With HSE06 ΔSCF on r2SCAN+rVV10 geometries, we obtain for a surface N atom (bonded to H and 2 Si; 0.3 Å below the adsorbate-free surface's top heavy atom) beside reacted CH4 (split into CH3 (on Si) and H (on N)) on pristine β-Si3N4(0001) (θ = 0.67 nm⁻²) (remark: its lab check passed, but had no case like this; the surface is metastable, as it has a lower form; other products may be lower) an EB(N 1s) (adsorbate-free surface E_vac = 0, calibrated to one experimental line) of 404.35 eV and a N 1s BE shift from the substrate signal of 1.69 eV.